DFT results

BaCa3Zn4Ge4 [C2/m], -2.4% uniaxial strain along [001] by PET-OMAD-S (machine-learned potential) (remark: without LO-TO splitting) -> highest-frequency Γ mode without LO–TO splitting 248 1/cm
AgGaSe2 [P3m1] by DFT (PBEsol) -> enthalpy of formation -0.28 eV per atom; vs measured: AgGaSe2 (I-42d): formation enthalpy = -239.4 kJ/mol (298 K, EMF)